formula  space group  system  functional  result
Ge3Si5  P3m1  +3.38% shear strain between [1-100] and [0001]  GFN1-xTB (tight binding)  strain energy 2.474 meV atom⁻¹; shear stress 1.027 GPa
SbNbO4  Pna21  +1% biaxial strain in the (001) plane, other dimensions held  PBEsol  strain energy 1.345 meV atom⁻¹; average in-plane normal stress (+ tensile, − compressive) 1.553 GPa
B2 LuAu  -  +3% biaxial strain in the (001) plane  SevenNet-0 (machine-learned potential)  strain energy 9.386 meV atom⁻¹; average in-plane normal stress (+ tensile, − compressive) 2.426 GPa
ordered SiAs0.5P0.5  -  two-dimensional structure, +1% biaxial strain in its plane  PET-OMAD-S (machine-learned potential)  strain energy 1.811 meV atom⁻¹; avg. in-plane σ_2D (tension > 0) 0.913 N/m